r2SCAN meta-GGA predicts that Ba$_2$ZnO$_2$F$_2$(001) (I4/mmm) (outermost layer F, subsurface Ba) has an out-of-plane displacement of outer fluorine atoms (positive away from the slab centre) of -0.10 Å.

r2SCAN with HSE06 band edges gives the point defect Mg$_{\mathrm{Si}}$ in olivine-type Mg$_2$SiS$_4$ (growth conditions giving the lowest defect formation energy) (remark: further charges may be stable) a formation energy ΔE$_f$ with the Fermi level at the center of the bandgap of 1.19 eV.

r2SCAN with HSE06 band edges predicts that the point defect Li$_{\mathrm{Hg}}$ in HgBeS$_2$ (Pna2$_1$) (growth conditions giving the lowest defect formation energy) has a formation energy ΔE$_f$ with the Fermi level at the center of the bandgap of -0.13 eV.

HSE06 hybrid DFT gives ordered Hg$_{0.5}$Cd$_{0.5}$S(010) (Pna2$_1$) (outermost layer HgCdS$_2$, subsurface HgCdS$_2$, from the bulk band edges) an electron affinity χ of 4.91 eV.

r2SCAN meta-GGA gives a statistically disordered mixed crystal of CuGa$_{0.75}$B$_{0.25}$S$_2$ (I$\bar{4}$2d) a mixing energy of 23.9 meV per atom, an interaction parameter of mixing Ω$_{mix}$ of 0.509 eV per shared site, a density ρ of 4.36 g/cm^3 and a V/V$_{Vegard}$ − 1 of 0.1 %.

r2SCAN with HSE06 band edges gives the point defect V$_{\mathrm{Si}}$ in orthorhombic beryllium silicon nitride (growth conditions giving the lowest defect formation energy) an energy of formation for net charge +4 with the electron chemical potential at the VBM of 2.23 eV, an energy of formation for net charge +3 with the electron chemical potential at the VBM of 2.88 eV, an energy of formation for net charge +2 with the electron chemical potential at the VBM of 3.86 eV, an energy of formation for net charge +1 with the electron chemical potential at the VBM of 6.33 eV, an energy of formation for net charge -3 with the electron chemical potential at the VBM of 17.22 eV and an energy of formation for net charge -4 with the electron chemical potential at the VBM of 21.77 eV.

r2SCAN meta-GGA gives mu-Nb$_6$Co$_7$(01$\bar{1}$2) (outermost layer Nb$_2$Co$_2$, subsurface Co) a surface energy of 2.70 J m-2.

HSE06 hybrid DFT gives the point defect N$_{\mathrm{Se}}$ in ordered ZnTe$_{0.2}$Se$_{0.8}$ (I$\bar{4}$m2) (Wyckoff position 4f (0, 0.5, 0.05)) a (0/1-) level relative to the valence band maximum of 0.09 eV and a (0/1-) level's depth below the conduction band minimum of 1.98 eV.

r2SCAN with HSE06 band edges gives the point defect Si$_{\mathrm{i}}$ in bridgmanite (magnesium metasilicate) (Pnma) (remark: further charges may be stable) a 0–0 transition energy for electron capture starting from charge state +4 of 4.57 eV and a Franck–Condon relaxation energy on electron trapping by the +4 charge state of 3.56 eV.

r2SCAN meta-GGA predicts that an isolated Al solute atom in Ni$_3$Rh$_3$S$_8$ (R$\bar{3}$m) (remark: it replaces Ni) has a heat of solution ΔH$_{sol}$ at the solubility limit of 0.19 eV and a ΔV on adding the solute of 6.9 Å³ per solute atom.

HSE06 hybrid DFT gives the (10-10) surface of GeSi3O8 (P3221) (ending in half a plane of Si over 2 O, from the bulk band edges) an IP of 9.15 eV.

r2SCAN meta-GGA predicts that layered perovskite distrontium iridium tetroxide(001) (outermost layer O, subsurface Sr) has a surface energy of 0.68 J m-2.

r2SCAN+rVV10 gives Ac$_2$CdBr$_8$ (C2/m) a heat of formation of -1.97 eV per atom.

r2SCAN with HSE06 band edges gives the point defect V$_{\mathrm{Ge}}$ in alpha-germanium nitride (6c site (0.09, 0.83, 0.3), in equilibrium with the host's decomposition products) (remark: further charges may be stable) an energy of formation for net charge -4 with the electron chemical potential at the VBM of 17.93 eV.

r2SCAN meta-GGA predicts that the (111) surface of Cu2TiAl (Fm-3m) (ending in half a plane of Cu over Ti) has a work function of 4.06 eV.

r2SCAN on a learned potential's paths gives Pd migration by the vacancy mechanism in Pd (Fm-3m) (path: the easiest) a migration energy barrier of 1.04 eV.

r2SCAN meta-GGA predicts that N$_{\mathrm{O}}$–Al$_{\mathrm{Zr}}$ in m-zirconia (remark: Al_Zr–N_O(+6) has rearranged away from the named sites; Al_Zr–N_O(+6) may not be converged; the host may rearrange around Al_Zr(+1)) has a pair binding energy (isolated defects minus complex) for Al$_{\mathrm{Zr}}^{1+}$ + N$_{\mathrm{O}}^{5+}$ -> (Al$_{\mathrm{Zr}}$–N$_{\mathrm{O}}$)$^{6+}$ of 2.80 eV.

r2SCAN with HSE06 band edges predicts that the point defect Be$_{\mathrm{B}}$ in NaPbB$_5$O$_9$ (P2$_1$/c) (4e site at (0.33, 0.11, 0.73), most favorable growth conditions for the defect) has an energy of formation for net charge +1 with the electron chemical potential at the VBM of 1.36 eV, an energy of formation for net charge 0 with the electron chemical potential at the VBM of 1.98 eV and an energy of formation for net charge -1 with the electron chemical potential at the VBM of 3.08 eV.

r2SCAN meta-GGA predicts that BaMo$_2$(PO$_4$)$_3$ (R$\bar{3}$c) has a μ_Mo of 1.40 μ_B.

HSE06 hybrid DFT predicts that C$_{14}$H$_{14}$MnN$_2$O$_5$S$_2$(001) (C2/c) (outermost layer H (out of CHS), subsurface half a layer of H, CS (out of CHS), H, C, 2 C, O, CH, C, HO, C, N, H, H, MnO, H, H, N, C, HO, C, CH, O, 2 C, C, H and CHS, from the bulk band edges) has an IP of 5.25 eV.

r2SCAN+rVV10 with HSE06 band edges gives the point defect F$_{\mathrm{Se}}$ in HgCd$_2$Se$_2$S (Cmc2$_1$) (remark: further charges may be stable) a (1+/1-) level relative to the valence band maximum of 1.18 eV and a (1+/1-) level's depth below the conduction band minimum of 0.02 eV.

r2SCAN with HSE06 band edges gives the point defect Cl$_{\mathrm{O}}$ in indium niobate (InNbO$_4$) (P2/c) (4g (0.24, 0.12, 0.6)) a number of unpaired electrons in the +1 charge state of 0.00, a number of unpaired electrons in the 0 charge state of 1 and a number of unpaired electrons in the -1 charge state of 0.00.

r2SCAN meta-GGA gives SrHf(AsO$_4$)$_2$(001) (C2/m) (outermost layer half a layer of Sr, subsurface O) an offset of the empty surface band minimum below the bulk CBM of 0.29 eV and an isotropic surface stress f (tensile positive) of -0.6 N/m.

PBE0 predicts that Mg$_{\mathrm{B}}$–Mg$_{\mathrm{B}}$ in hexagonal boron nitride (remark: Mg_B–Mg_B can rearrange into a lower defect) has a (0/2-) level relative to the valence band maximum of 3.37 eV.